First-principles data

Within r²SCAN, hexagonal Ba5Y2Al2ZrO13 [P63/mmc] is found to have a formation energy from the elements of -3.4 eV per atom.

Within r²SCAN, tetragonal ScMg2Zn [I4/mmm] is found to have a formation energy from the elements of -0.2 eV per atom.